Computed values

crystal  case  functional  remark  result
bare, unpassivated (0001) surface of the α polymorph of Al2O3  Al atom (in C2H5Al; bonded to C, and to 3 O of the surface) of reacted AlEt3 (split into C2H5Al (on O) and 2 × C2H5 (on Al)), surface concentration Γ = 0.73 nm⁻²  r2SCAN+rVV10  other products may be lower  bond length Al-C 1.94 Å; shortest bond length Al-O (to the surface) 1.81 Å; longest bond length Al-O (to the surface) 1.86 Å; height above the adsorbate-free surface's top heavy atom 1.0 Å
bare Ru(0001) surface  Al atom (in CH3Al; bonded to C, and to 3 Ru of the surface) of reacted AlMe3 (split into CH3Al (on Ru) and 2 × CH3 (on Ru)), surface concentration Γ = 0.99 nm⁻²  r2SCAN+rVV10  other products may be lower  bond length Al-C 1.95 Å; shortest bond length Al-Ru (to the surface) 2.51 Å; longest bond length Al-Ru (to the surface) 2.59 Å; height above the adsorbate-free surface's top heavy atom 2.0 Å
dried a-SiO2 slab with a free OH coverage of 1.4 nm⁻² and strained Si exposed at the surface  Al atom (bonded to 2 C, and to O of the surface) of intact adsorbed AlMe3, surface concentration Γ = 0.69 nm⁻²  r2SCAN+rVV10  one small patch, and a learned potential made the glass; the surface is metastable, as it has a lower form; partly dissociated, with a bond stretched by over 18%; at best metastable, as a reacted form is lower  bond length Al-C 1.94 Å; bond length Al-O (to the surface) 1.83 Å; height above the adsorbate-free surface's top heavy atom 1.3 Å